Calculated properties

Task: estimate the DFT (PBE) result for NdOs4B4 (P42/n).
Answer: shear modulus G 105 GPa and E-modulus 278 GPa